Calculated properties

formula & space group & system & theory & atomic volume [A^3/atom] \\
\hline
HfK$_2$F$_4$BrCl & Cm & at 3 GPa & DFT-PBEsol & 18.8 \\
Al$_2$GaN$_2$Sb & I$\bar{4}$m2 & - & MS1 & 15.9 \\
NiPtGeSi & Pmc2$_1$ & - & DFT-r2SCAN & 14.2 \\
Ga$_2$ZnPd$_2$Y & P$\bar{3}$m1 & - & optB88-vdW & 17.8 \\
ordered ZrHf$_{0.5}$Ti$_{1.5}$O & Imm2 & - & MACE-MPA-0 (machine-learned potential) & 15.6 \\
Cu$_4$ZrLi & F$\bar{4}$3m & - & PET-OMAD-S (machine-learned potential) & 13.5 \\
Pb$_2$RbCsSTe$_2$ & Cm & - & PET-MAD-S 1.6 (machine-learned potential) & 42.8 \\
CuTa$_3$ & P4/mmm & - & EAM (force field) & 16.5 \\
Zn$_2$TiSi & P4/mmm & - & DFT-PBEsol & 13.8 \\
2H-tungsten ditelluride & - & +1% uniaxial strain along [0001] & rev-vdW-DF2 & 25.7 \\
CaIr$_2$SiPb & I4mm & - & DFT-PBEsol & 19.5 \\
ScAgSe$_2$ & R$\bar{3}$m & - & rMS-RPBEl & 22.4 \\